First-principles data

compound  symmetry  system  theory  ionization energy [eV]
AsSeCl  C2/m  two-dimensional crystal, 1-layer  HSE12  6.63
SrCaSn  F-43m  (110) facet, 10.9 Å thick film  r²SCAN  3.30
Ag₂GaBO₄  I-4  (100) facet, 12.1 Å thick film  HSE03  5.91
ScSe₂  C2/m  (001) facet, 15.7 Å thick film  r²SCAN  5.36